[LDA on r²SCAN+rVV10 geometries] freestanding (110)-oriented rutile GeO₂ (P42/mnm) film 6 cation layers thick, 2×1 cell, bare, 2 Al on Ge sites and 1 O vacancy per 36 Å² cell, dopants in the outermost cation layer (remark: the same calculation in r2SCAN+rVV10 missed its lab check): segregation energy E_seg relative to the slab centre (negative = favourable) = -0.492 eV per Al